First-principles data

formula; symmetry; functional; result
potassium hexabromostannate (K₂SnBr₆); P4/mnc; r2SCAN+rVV10 shifted to the HSE06 gap; "refractive index n (λ → ∞) 1.90; electronic dielectric constant 3.61; 589 nm refractive index 1.98; long-wavelength birefringence 0.025; 589 nm birefringence 0.044; lowest photon energy with direct absorption coefficient α_dir ≥ 1 μm⁻¹ 2.87 eV"
MgThUO₆; P-31c; r2SCAN shifted to the HSE06 gap; "refractive index n (λ → ∞) 2.02; electronic dielectric constant 4.07; 589 nm refractive index 2.06; long-wavelength birefringence 0.036; 589 nm birefringence 0.038; Vd 30"
C₂₆H₆F₄N₄S₄; P-1; r2SCAN+rVV10 shifted to the HSE06 gap; "refractive index n (λ → ∞) 2.65; electronic dielectric constant 7.04; long-wavelength birefringence 1.222; 589 nm birefringence 1.744; lowest photon energy with direct absorption coefficient α_dir ≥ 1 μm⁻¹ 0.72 eV; calculated E_onset − Eg 0.02 eV"
BaP; Pbca; r2SCAN+rVV10 shifted to the HSE06 gap; "refractive index n (λ → ∞) 2.90; electronic dielectric constant 8.39; 589 nm refractive index 3.66; long-wavelength birefringence 0.291; 589 nm birefringence 0.250; lowest photon energy with direct absorption coefficient α_dir ≥ 1 μm⁻¹ 1.40 eV"